Simulation summary

P6/mmm YGa2(10-11) on Fd-3m MgAl2O4(110) / r2SCAN+rVV10 (remark: this method failed a lab check: work of separation) / work of interfacial separation: 1.42 J m-2
cubic Nb(110)/monoclinic Al2O3(100) Schottky contact / r2SCAN+rVV10 with HSE06 band edges (remark: this method failed a lab check: a barrier's change between two metals on one substrate) / barrier height ΦBn: 1.73 eV / barrier height ΦBp: 4.91 eV
NiFe5 [P-3m1] / r2SCAN / rigidity modulus: 91 GPa / E: 235 GPa
tetragonal SeO2(100) with a hexagonal C(0001) overlayer / r2SCAN+rVV10 (remark: this method failed a lab check: work of separation) / work of interfacial separation: 0.154 J m-2
trigonal Pr2O2S(0001)/trigonal ZrS2(0001) heterojunction / r2SCAN+rVV10 with HSE06 band edges (remark: 4f levels left out) / valence-band edge of Pr2O2S above that of ZrS2: 0.943 eV / conduction-band edge of Pr2O2S above that of ZrS2: 3.15 eV
Fm-3m Cu(111) on P-1 Te3SeO8(001) / r2SCAN+rVV10 / minimum distance across the interface d_min: 2.20 Å / interface dipole Δ: 1.09 eV
cubic RbF(100) with a cubic Pd3Sn(100) overlayer / r2SCAN+rVV10 (remark: this method failed a lab check: work of separation) / work of interfacial separation: 0.447 J m-2
GaLa on amorphous HfO2 / r2SCAN (remark: a learned potential made the glass; this method failed a lab check: effective work function on HfO₂) / Φm,eff: 3.24 eV